With PBEsol on HSE06 geometries, we obtain for a tungsten-for-hafnium substitution neighboring a magnesium-for-hafnium substitution in monoclinic hafnium(IV) oxide (charge -2, spin 1, about C1 symmetry, nucleus: O with 1 Hf at 1.99 Å, 1 W at 2.00 Å and 1 Mg at 2.03 Å, 2.0 Å from the atom with the most spin) a ¹⁷O Fermi contact term of -0.09 MHz, a uniaxial hyperfine constant b of the oxygen-17 nucleus (A∥ = a + 2b) of -2.05 MHz, a ¹⁷O quadrupolar coupling constant C_Q of -2.25 MHz and a site spin magnetisation (Voronoi-cell integration) of 0.053 electrons.
Calculations on cyclo[CCH2CH2CHCHCH2CH2CH]* → cyclo[CCCH2CH2CHCHCH2CH2]* + H* on Ir(100) with harmonic transition-state theory on r2SCAN+rVV10//rev-vdW-DF2 (remark: the same calculation in rev-vdW-DF2 missed its lab check on barriers) yield a log10 of the forward rate constant in s⁻¹ at 200 °C of 13.0, a log10 of the forward rate constant in s⁻¹ at 300 °C of 13.0, a log10 of the forward rate constant in s⁻¹ at 400 °C of 13.1 and a log10 of the reverse reaction rate per site in s⁻¹ at unit coverages and 300 °C of 4.5.